Computed values

cubic SrMnO$_{3}$
functional: r²SCAN+U
calculated Kane energy at the minimum direct band gap: 0.00 eV
calculated blueshift of the optical absorption onset from the electronic band gap: 0.46 eV
Δn(589 nm): 0.007
n(589 nm): 2.90

Lu$_{6}$Th$_{2}$V$_{5}$Re$_{3}$B$_{32}$ in Pm
functional: r2SCAN
net magnetic moment μ: 0.00 μB per atom

Zr$_{2}$CO in C2/c
functional: r2SCAN
ρ(300 K): 24.3 μΩ-cm

Tm$_{3}$S$_{4}$ in Cmmm
functional: isotropic Eliashberg theory in r²SCAN
T$_{c}$ (iso. Eliashberg, r2SCAN): 0.0 K

Cs$_{2}$MgHg$_{2}$Te$_{4}$ in Ibam
functional: r²SCAN+rVV10
enthalpy of formation: -0.82 eV/atom

B$_{22}$P$_{4}$S$_{3}$ in C2/m
functional: r2SCAN
ρ: 2.61 g cm⁻³
cohesion energy: 5.79 eV/atom

NiSeS in Imma
functional: r²SCAN+rVV10
enthalpy of formation: -0.33 eV/atom

MgBeS$_{2}$ in I$\bar{4}$2d, temperature: 300, grain: 20
functional: r²SCAN+rVV10
c-axis phonon thermal conductivity κ$_{ph}$ at room temperature (Boltzmann transport equation, r²SCAN meta-GGA): 21.24 W/m-K

KN$_{3}$H in P1
functional: HSE06
electronic part of the relative permittivity (ε$_{el}$): 2.12
frequency of the lowest-lying optic mode at the zone centre: 39 cm-1
highest optical phonon frequency for q → 0 including the nonanalytic term: 3597 cm-1

chalcopyrite CuBSe$_{2}$
functional: r²SCAN+rVV10
enthalpy of formation: -0.19 eV/atom

InGa$_{3}$ in Pm$\bar{3}$m
functional: r²SCAN+rVV10, from the Fermi surface
mean intraband plasma frequency: 11.20 eV

HgMnO$_{3}$ in R$\bar{3}$c
functional: r2SCAN
calculated lowest direct bandgap: 0.64 eV

Hf$_{3}$Ge in P4$_{2}$/n, (120) facet
functional: r2SCAN
γ$_{surf}$: 1.93 J/m^2

Co2TiO6 in P21/c, (11-1) surface
functional: r2SCAN
γ$_{surf}$: 0.88 J/m^2

NbNOF$_{6}$ in P$\bar{1}$, element: O, hole: whole
functional: r²SCAN, with a whole hole
O K-edge E$_{0}$ (first inflection, FCH): 535.0 eV
O K-edge first-peak energy with a full core hole: 535.4 eV
full-core-hole (FCH) O 1s photoabsorption cross section at the lowest-energy peak: 7.388 Mb
O K-edge XANES main peak position with a full core hole: 535.4 eV

CuSeF in P$\bar{1}$, wavelength: 633, thickness: 10
functional: r2SCAN
b*: 8
C* (CIE L*C*h): 11
total solar absorptance of a smooth, flat surface: 61 %
daylight transmittance at a film thickness of 10 nm: 71 %
width of the photon-energy range with indefinite permittivity: 0.00 eV
polarization-dependent reflectance difference (633 nm): 33 points

Cs$_{5}$SnP$_{3}$ in P2$_{1}$/c, temperature: 300
functional: r2SCAN
c-axis phonon thermal conductivity κ$_{ph}$ at room temperature (Boltzmann transport equation, r²SCAN meta-GGA): 0.22 W/m-K

chalcopyrite ZnSnN$_{2}$ in I$\bar{4}$2d
functional: HSE06
calculated lowest direct bandgap: 1.18 eV

LiBe$_{2}$BO$_{4}$ in I$\bar{4}$2m, (110) facet
functional: r2SCAN
γ$_{surf}$: 1.25 J/m^2

WTc$_{3}$ in P4$_{2}$/mmc, (201) facet
functional: r2SCAN
WF: 4.51 eV

Mn$_{4}$Al$_{3}$Si$_{5}$ in P4mm
functional: r2SCAN
remark: the magnetic order is undecided
largest site-resolved magnetic moment: 1.07 μ_B
magnetic polarization J: 0.00 T
absolute DOS spin polarization at E$_{F}$: 0.00 %
energy advantage of parallel spin alignment over the best alternative arrangement: 0.0 meV per magnetic atom

NiIn$_{2}$O$_{4}$ in P4$_{1}$22
functional: HSE06
maximum phonon frequency ω$_{max}$ at Γ (HSE06, no NAC): 673 cm-1

LiFe$_{3}$AlSi$_{3}$N$_{8}$ in P$\bar{4}$
functional: r2SCAN
remark: the magnetic order is undecided
largest site-resolved magnetic moment: 3.34 μ_B
magnetic polarization J: 0.00 T
absolute DOS spin polarization at E$_{F}$: 0.00 %
energy advantage of parallel spin alignment over the best alternative arrangement: -240 meV per magnetic atom

Cd$_{2}$ZnO$_{3}$ in Imm2
functional: r²SCAN+rVV10
shear modulus G: 20 GPa
elastic modulus (E): 56 GPa